Q: What does PBE give for CuSe (P63/mmc) (started as NiAs type)?
A: The ΔE$_{f}$ is -0.1 eV atom⁻¹.
Experimentally, CuSe (α, P63/mmc) has a formation enthalpy of -39.5 kJ/mol (298.15 K, direct synthesis calorimetry).